Calculations on In2Ga4O9 (space group C2/m) with an optimally tuned hybrid (PBE-based, with a spin-orbit correction) yield a theoretical smallest vertical gap minus fundamental gap at the optimally tuned hybrid level of 0.01 eV.
Calculations on InS (space group Pbca) with an optimally tuned hybrid (PBE-based, with a spin-orbit correction) yield a theoretical smallest vertical gap minus fundamental gap at the optimally tuned hybrid level of 0.18 eV.
With an optimally tuned hybrid (PBE-based, with a spin-orbit correction), we obtain for ordered CsBr0.75Cl2.25 (space group Pm) a theoretical smallest vertical gap minus fundamental gap at the optimally tuned hybrid level of 0.04 eV.
Calculations on Na2TeO3 (space group P21/c) with an optimally tuned hybrid (PBE-based, with a spin-orbit correction) yield a theoretical smallest vertical gap minus fundamental gap at the optimally tuned hybrid level of 0.05 eV.
With an optimally tuned hybrid (PBE-based, with a spin-orbit correction), we obtain for ThNI (space group P4/nmm) a theoretical smallest vertical gap minus fundamental gap at the optimally tuned hybrid level of 0.00 eV.
Calculations on Tl4SrV2O8 (space group I41/a) with an optimally tuned hybrid (PBE-based, with a spin-orbit correction) yield a theoretical smallest vertical gap minus fundamental gap at the optimally tuned hybrid level of 0.15 eV.
Calculations on BiHg2F5 (space group Pmc21) with an optimally tuned hybrid (PBE-based, with a spin-orbit correction) yield a theoretical smallest vertical gap minus fundamental gap at the optimally tuned hybrid level of 0.02 eV.
Calculations on BiCl3 (space group R-3c) with an optimally tuned hybrid (PBE-based, with a spin-orbit correction) yield a theoretical smallest vertical gap minus fundamental gap at the optimally tuned hybrid level of 0.00 eV.